{"compound": "magnesium iron oxide Mg2FeO4", "space_group": "#141", "system": "neutral Fe vacancy defect (Vac_Fe), pure-element reservoirs, 28-atom supercell", "method": "DFT-LDA", "remark": "doubtful: it includes the strain energy of another functional's geometry", "formation energy [eV]": 8.0}